crystal  symmetry  case  functional  remark  result
W₆PCl₁₇  Imm2, no. 44  neutral interstitial fluorine, 24 atoms/cell  DFT-HSE06  doubtful: the cells may be in different spin or electronic states, so their differences needn't come from the stated change  calculated max. energy gap near EF 0.968 eV; calculated gap between the highest occupied and lowest unoccupied levels 0.968 eV
Au₆In  P4/mmm, no. 123  gallium on the indium site, 1 in every 4 substituted  DFT-HSE06  -  substitution energy 0.21 eV
Zr3Fe  P4/mmm  Co substituting for Fe, 1 in 8  DFT-PBEsol  -  DOS within ~0.4 eV of EF 1.110 states/eV per atom; spin polarization near the Fermi level -0.93 %; total magnetization of the cell 5.017 μ_B; maximum atom-resolved spin moment 0.836 μ_B
NaCd₂GaO₄  I4̄2m, no. 121  neutral sodium monovacancy, 40 atoms/cell  optPBE-vdW  -  total magnetization of the cell 0.916 μ_B; maximum atom-resolved spin moment 0.074 μ_B
TiCoSn  Pnma, no. 62  (100) face, film thickness 12.4 Å  HISS  -  calculated E_gap 0.00 eV
Sc4HfAl2  R-3m  -  DFT-PBEsol  -  calculated E_gap 0.00 eV
Tl₂PtCl₄Br₂  I4/mmm, no. 139  -  DFT-PBEsol  -  cell volume per atom 26.6 Å^3/atom
Y2HfRh2  P4/mbm  (100) surface, 13.9 Å film  DFT (LDA)  doubtful: it includes the strain energy of another functional's geometry  surface energy σ 1.98 J/m^2
Sr₂Pt₄Ga₃As  C222, no. 21  cobalt on the platinum site (site 1 of 3), 1 in every 12 substituted  PET-OMat-S (machine-learned potential)  doubtful  substitution energy 1.57 eV
copper indium ditelluride (CuInTe₂)  Pmn2₁, no. 31  magnesium on the copper site, 1 in every 8 substituted  DFT-PBEsol  doubtful  substitution energy -0.83 eV
Ba2Au6Tl3In3  Pm  -  DFT-HSE06  -  DOS within ~0.4 eV of EF 0.323 states/eV per atom; ΔH_mix relative to BaAu₃In₃ (Pmmn) and BaAu₃Tl₃ (Pmmn) 0.924 meV/atom
Cs2ZnSnTe4  I-42m  -  r2SCAN+SOC  doubtful: it includes the strain energy of another functional's geometry  heat of formation -0.80 eV atom⁻¹
1T-VSe2  P-3m1  I substituting for Se, 1 in 18  N12  -  DOS within ~0.4 eV of EF 0.740 states/eV per atom; spin polarization near the Fermi level 9.64 %; total magnetization of the cell 2.387 μ_B; maximum atom-resolved spin moment 0.602 μ_B
Sc₇NiCl₁₂  R3̄, no. 148  neutral scandium monovacancy (next to 5 Cl and 1 Ni), 40 atoms/cell  DFT-PBEsol  -  total magnetization of the cell 1 μ_B; maximum atom-resolved spin moment 0.209 μ_B
Nb₃Al₂C  P4₁32, no. 213  -  DFT-HSE06  -  heat of formation -0.62 eV atom⁻¹
W₅As₄  I4/m, no. 87  (110) face, film thickness 13.6 Å  DFT-PBEsol  -  DOS within ~0.2 eV of EF 0.573 states/eV per atom